Simulation summary

crystal; space group; theory; diffusion Monte Carlo cohesive energy [eV atom⁻¹]; experimental value
Ba₃As₁₄; P2₁/c, monoclinic; diffusion Monte Carlo on cohesion (with LDA's fixed nodes); 3.24; -
Sr₅B₄SeO₁₄; P4/mnc, tetragonal; diffusion Monte Carlo on cohesion (with LDA's fixed nodes); 5.75; -
Al₄SbAs₃; P-43m, cubic; diffusion Monte Carlo on cohesion (with LDA's fixed nodes); 3.66; -
RbKSiO₃; Ama2, orthorhombic; diffusion Monte Carlo on cohesion (with LDA's fixed nodes); 4.95; -
alpha-B₆O; -; diffusion Monte Carlo on cohesion (with LDA's fixed nodes); 6.28; -
AlSiSe₃; P-31m, trigonal; diffusion Monte Carlo on cohesion (with LDA's fixed nodes); 3.94; -
NaIO₃; R3m, rhombohedral; diffusion Monte Carlo on cohesion (with LDA's fixed nodes); 2.91; -
Al₄CO₄; Cmc2₁, orthorhombic; diffusion Monte Carlo on cohesion (with LDA's fixed nodes); 6.19; -
LiSbTeO₆; P-31c, trigonal; diffusion Monte Carlo on cohesion (with LDA's fixed nodes); 3.95; -
SbTeBr; P3m1, trigonal; diffusion Monte Carlo on cohesion (with LDA's fixed nodes); 2.503; -
alpha-Al2O3; R-3c; diffusion Monte Carlo on cohesion (with LDA's fixed nodes); 6.46; cohesive energy = 3052 kJ/mol (α, 0 K, from formation enthalpies)
SrAl₂SiO₃N₂; P2₁2₁2₁, orthorhombic; diffusion Monte Carlo on cohesion (with LDA's fixed nodes); 6.077; -